Calculated properties

formula & symmetry & functional & remark & result \\
\hline
intermetallic Rh2HfGa & P4/mmm & DFT (r2SCAN) & - & n(Rh 4d) per atom summed over filled states 8.3; Rh 4d-band center vs. EF (occupied states) -3.52 eV; n(Hf 5d) per atom summed over filled states 2.8; Hf 5d-band center vs. EF (occupied states) -3.99 eV; n(Ga 4s) per atom summed over filled states 1.1; Ga 4s-band center vs. EF (occupied states) -7.90 eV \\
strontium vanadium oxide (SrV6O11) & P21/m & hybrid DFT (HSE06) & - & computed electronic band gap 1.4 eV \\
C3H7N9O & P21/c & r2SCAN+rVV10 & - & average atomic basin volume of carbon from Bader analysis 5.6 Å3; average atomic basin volume of hydrogen from Bader analysis 2.7 Å3; average atomic basin volume of oxygen from Bader analysis 14.7 Å3; average atomic basin volume of nitrogen from Bader analysis 14.3 Å3 \\
calcium ruthenium gold nitride (Ca2RuAuN) & P4/mmm & DFT (r2SCAN) & - & imaginary part of the dielectric constant due to interband transitions at 3 eV 5.0; imaginary part of the dielectric constant due to interband transitions at 5 eV 4.2 \\
Fe4SnSb12 & Im-3 & DFT (r2SCAN) & - & d ln M/d ln V 2.92; bulk modulus 71.7 GPa \\
Ca2Ir7Al12 & P-6 & DFT (r2SCAN) & - & ε′(633 nm) -0.33; imaginary part of the dielectric function at 633 nm 15 \\
K2PuCl4F2 & C2/m & r2SCAN+rVV10 & - & conduction-band effective mass 27.00 m₀ \\
Rb3VF6 & C2/m & r2SCAN+U & - & average atomic basin volume of rubidium from Bader analysis 26.1 Å3; average atomic basin volume of vanadium from Bader analysis 7.7 Å3; average atomic basin volume of fluorine from Bader analysis 16.4 Å3 \\
BiSbO3 & R-3 & r2SCAN+rVV10 & - & average volume per atom 16 Å³ per atom \\
vanadium telluride (VTe2) & C2/m & r2SCAN+rVV10 & - & absolute local spin moment on V including SOC 1.63 μB; net spin magnetic moment including spin–orbit interaction 1.43 μB per formula unit \\
sodium chromium bromide (Na2CrBr4) & C2/m & r2SCAN+U+rVV10 shifted to the HSE06 gap & - & refractive index for 589 nm light polarised at an angle of 36° to the a-axis 1.72; refractive index for 589 nm light polarised parallel to the b-axis 1.78; principal index of refraction at λ = 589 nm with vibration direction 36° from c 1.80 \\
lithium manganese titanium oxide (Li3Mn3TiO8) & P-1 & r2SCAN+U & - & magnetic moment 0.3 Bohr magnetons per atom \\
Y2IrAg & Fm-3m & DFT (r2SCAN) & - & bare Drude plasma energy 4.96 eV; lowest bulk plasmon energy 10.35 eV; LSPR quality factor −ε′/ε″ (λ = 633 nm) 0.06; solar absorptance αs (opaque) 43 %; fraction of daylight transmitted by a 10-nm-thick film 41 %; average imaginary part of the interband relative permittivity (800–2500 nm) 27 \\
ordered In0.5Ga0.5Sn2 & Immm & DFT (r2SCAN) & elastically unstable & density 7.02 g/cm^3 \\
Cs2WOCl5 & I4mm & r2SCAN+U+rVV10 & - & VB1–VB2 splitting in the spin channel of the VBM 0.70 eV \\
HgCd2Te2Se & Cmc21 & r2SCAN+rVV10 shifted to the HSE06 gap & - & index of refraction along a at a wavelength of 589 nm 3.04; refractive index for 589 nm light polarised parallel to the b-axis 2.99; refractive index along the c axis at 589 nm 3.01 \\